TM predicts that the silver gold oxide Ag3AuO6 (#1) has a hole mass (harmonic mean over directions) of 2.790 m_e.

r²SCAN gives LaScO3 (R-3c) a hole mass (harmonic mean over directions) of 0.864 m_e.

HSE predicts that Mg2ZrSiO6 (R3) (remark: doubtful) has a hole mass (harmonic mean over directions) of 3.061 m_e.

r²SCAN predicts that Ba1 Ga2 O7 P2 (#155) (remark: doubtful: the cell's symmetry or starting geometry may have kept it from a lower structure) has a hole mass (harmonic mean over directions) of 1.154 m_e.

r²SCAN predicts that Ba1 Mo1 O8 Tl2 W1 (#160) has a hole mass (harmonic mean over directions) of 1.172 m_e.

HSE predicts that O2 Si1 (#9) (shear strain of +3% between the [010] and [001] directions) (remark: doubtful) has a hole mass (harmonic mean over directions) of 2.051 m_e.

GGA-PBEsol gives calcite-type FeBO3 (uniaxial [0001] strain of -2%) a hole mass (harmonic mean over directions) of 0.872 m_e, a largest spin moment on one atom of 3.793 μB, an energy relative to the unstrained cell of 2.246 meV/atom and a uniaxial stress, positive in tension of -3.776 GPa. Experiment gives unstrained FeBO3 (R-3c) an ordered moment of 4.7 μB (for Fe, 77 K).

LDA predicts that the indium scandium oxide In3ScO6 (#148) has a hole mass (harmonic mean over directions) of 2.152 m_e.

LDA gives CS2 (Cmce) (at 1.5 GPa) a hole mass (harmonic mean over directions) of 0.772 m_e.

GGA-PBEsol predicts that the sodium lithium zinc sulfide NaLiZnS2 (#156) (+1.5% (0001) biaxial strain, out-of-plane dimension fixed) has a hole mass (harmonic mean over directions) of 0.683 m_e, an energy relative to the unstrained cell of 3.076 meV/atom and a mean in-plane stress, positive in tension of 1.771 GPa.

MS0 predicts that cinnabar (HgS) (shear strain of +1.5% between the [1-100] and [11-20] directions) has a hole mass (harmonic mean over directions) of 1.184 m_e.

PBEsol+D3(BJ) gives F1 Na3 Te1 (#221) ((001)-plane biaxial strain: +1.5%) a hole mass (harmonic mean over directions) of 0.739 m_e, an energy relative to the unstrained cell of 1.758 meV/atom and a mean in-plane stress, positive in tension of 1.191 GPa.

N12 gives the strontium calcium magnesium hydride SrCaMgH6 (#156) a hole mass (harmonic mean over directions) of 0.446 m_e, a shear modulus (Hill average) of 42.63 GPa, a Young's modulus (Hill average) of 99.80 GPa, an elastic constant C11 of 109.1 GPa and an elastic constant C12 of 15.56 GPa.

TASK gives 1T-PtS2 (shear strain of +2.25% between the [11-20] and [0001] directions) (remark: doubtful) a hole mass (harmonic mean over directions) of 0.537 m_e.

HISS gives C8H7NS2 (#4) (remark: doubtful) a hole mass (harmonic mean over directions) of 1.987 m_e.

TASK gives the hafnium tin oxide HfSnO4 (#6) (remark: doubtful: the cells may differ in a second way, such as a distortion that only some of them made, so their differences needn't come from the stated change) a hole mass (harmonic mean over directions) of 1.426 m_e.

rVV10 gives C10H5ClO3 (#2) (remark: doubtful) a hole mass (harmonic mean over directions) of 6.397 m_e.

r²SCAN predicts that the hafnium sulfide HfS2 (#137) has a hole mass (harmonic mean over directions) of 0.440 m_e.

r2SCAN+rVV10 predicts that C2 N4 O4 S3 (#15) ((001)-plane biaxial strain: -2%) has a hole mass (harmonic mean over directions) of 2.863 m_e, an energy relative to the unstrained cell of 1.176 meV/atom and a mean in-plane stress, positive in tension of -0.697 GPa.

GGA-PBEsol predicts that TlTaF6 (R-3) (remark: doubtful) has a hole mass (harmonic mean over directions) of 1.171 m_e.

rSCAN gives YCoZn4 intermetallic (#216) (at a pressure of 10 GPa) a hole mass (harmonic mean over directions) of 0.215 m_e.

HISS gives B2 Ge2 H12 N2 (#14) (remark: doubtful) a hole mass (harmonic mean over directions) of 2.439 m_e.

GLLB-SC predicts that a two-dimensional (2D) nanosheet of cadmium iodide CdI2 has a hole mass (harmonic mean over directions) of 0.718 m_e.

optB88-vdW gives Pb2 S4 Si1 (#11) (remark: doubtful) a hole mass (harmonic mean over directions) of 0.586 m_e.

GGA-PBEsol predicts that InGa6N7 (R3) has a hole mass (harmonic mean over directions) of 0.304 m_e.

WC predicts that the strontium nickel oxide SrNiO3 (#186) has a hole mass (harmonic mean over directions) of 3.791 m_e.

LDA predicts that the magnesium tin oxide MgSn2O3 (#12) ((001)-plane biaxial strain: -1%) has a hole mass (harmonic mean over directions) of 1.110 m_e.

r2SCAN+D3(BJ) gives As1 F1 S1 (#4) a hole mass (harmonic mean over directions) of 1.160 m_e.

r²SCAN gives Bi1 O9 Pb2 Sc1 Sn2 (#65) (remark: doubtful) a hole mass (harmonic mean over directions) of 1.470 m_e.

HSE predicts that the strontium lutetium hafnium oxide SrLu2HfO6 (#148) ((0001)-plane biaxial strain: +1%) (remark: doubtful) has a hole mass (harmonic mean over directions) of 3.260 m_e.

LDA gives Cd3 Mg1 Se3 Te1 (#160) a hole mass (harmonic mean over directions) of 0.210 m_e.

r²SCAN gives Cd7 S1 Te6 (#119) (at the lattice parameters of Hg7STe6) a hole mass (harmonic mean over directions) of 0.226 m_e.